Computed values

r²SCAN with independent particles and HSE06's gap, at long wavelengths predicts that Lu2ZnS4 (R-3m) (gap: HSE06, wavelength: 400, thickness: 500) has an independent-particle refractive index in the long-wavelength limit of 2.39 and a long-wavelength birefringence in the independent-particle approximation of 0.008. r²SCAN+U with independent particles and HSE06's gap, at long wavelengths gives monoclinic bismuth chromite (gap: HSE06, wavelength: 193, thickness: 500) an independent-particle refractive index in the long-wavelength limit of 2.46 and a long-wavelength birefringence in the independent-particle approximation of 0.046. r²SCAN+U with independent particles and r²SCAN+U's gap, at long wavelengths gives TiVO3 (R-3) (gap: own, wavelength: 589, thickness: 500) an independent-particle refractive index in the long-wavelength limit of 3.07 and a long-wavelength birefringence in the independent-particle approximation of 0.173. r²SCAN with independent particles and HSE06's gap, at long wavelengths gives Bi3RuO7 (P-1) (gap: HSE06, wavelength: 193, thickness: 500) an independent-particle refractive index in the long-wavelength limit of 2.89 and a long-wavelength birefringence in the independent-particle approximation of 0.298. r²SCAN with independent particles and G0W0's gap, at long wavelengths gives LiCa5Mg9P9S (P3m1) (gap: G0W0, wavelength: 589, thickness: 500) an independent-particle refractive index in the long-wavelength limit of 2.47 and a long-wavelength birefringence in the independent-particle approximation of 0.034. r²SCAN with independent particles and r²SCANh's gap, at long wavelengths predicts that NaAu3Ga4S8 (Pbam) (gap: own, wavelength: 589, thickness: 500) has an independent-particle refractive index in the long-wavelength limit of 2.40 and a long-wavelength birefringence in the independent-particle approximation of 0.242. r²SCAN with independent particles and HSE06's gap, at long wavelengths predicts that ordered Hf0.3Ti0.7O2 (P2/c) (gap: HSE06, wavelength: 589, thickness: 500) has an independent-particle refractive index in the long-wavelength limit of 2.29 and a long-wavelength birefringence in the independent-particle approximation of 0.132. r²SCAN+U with independent particles and r²SCAN+U's gap, at long wavelengths gives LaTi7O12 (P1) (gap: own, wavelength: 589, thickness: 30) an independent-particle refractive index in the long-wavelength limit of 2.82 and a long-wavelength birefringence in the independent-particle approximation of 0.255. r²SCAN+U with independent particles and HSE06's gap, at long wavelengths gives Nb3V3O8 (P21/m) (gap: HSE06, wavelength: 1550, thickness: 500) an independent-particle refractive index in the long-wavelength limit of 3.00 and a long-wavelength birefringence in the independent-particle approximation of 0.916. r²SCAN with independent particles and HSE06's gap, at long wavelengths gives MnCrNbO6 (P312) (gap: HSE06, wavelength: 193, thickness: 500) an independent-particle refractive index in the long-wavelength limit of 2.64 and a long-wavelength birefringence in the independent-particle approximation of 0.015. r²SCAN with independent particles and HSE06's gap, at long wavelengths gives CaLa2ZnTi2O9 (P21/c) (gap: HSE06, wavelength: 589, thickness: 500) an independent-particle refractive index in the long-wavelength limit of 2.16 and a long-wavelength birefringence in the independent-particle approximation of 0.012. r²SCAN+U with independent particles and r²SCAN+U's gap, at long wavelengths predicts that vanadium monoxide (VO) (Pmmn) (gap: own, wavelength: 589, thickness: 500) has an independent-particle refractive index in the long-wavelength limit of 2.41 and a long-wavelength birefringence in the independent-particle approximation of 0.116. r²SCAN with independent particles and G0W0's gap, at long wavelengths predicts that Sn23O44 (P2/m) (gap: G0W0, wavelength: 589, thickness: 500) has an independent-particle refractive index in the long-wavelength limit of 1.91 and a long-wavelength birefringence in the independent-particle approximation of 0.122. r²SCAN+U with independent particles and HSE06's gap, at long wavelengths gives MnNb2O6 (P42/mnm) (gap: HSE06, wavelength: 193, thickness: 500) an independent-particle refractive index in the long-wavelength limit of 2.41 and a long-wavelength birefringence in the independent-particle approximation of 0.001.